Calculated properties

compound  system  method  remark  interlayer spacing between cation layers 1 and 2 (numbered from the positively polarized surface) [angstrom]  interlayer spacing between cation layers 2 and 3 (numbered from the positively polarized surface) [angstrom]  interlayer spacing between cation layers 3 and 4 (numbered from the positively polarized surface) [angstrom]  interlayer spacing between cation layers 4 and 5 (numbered from the positively polarized surface) [angstrom]  interlayer spacing between cation layers 5 and 6 (numbered from the positively polarized surface) [angstrom]
unsupported (0001) nanosheet of 6 cation layers taken from the wurtzite polymorph of AlN (P6_3mc)  2×2 periodicity, ion pairs adsorbed at 3 per 33 Å², OH⁻ on the positive side and H⁺ on the negative side  r²SCAN+rVV10  not checked against measurements  2.698  2.490  2.495  2.496  2.499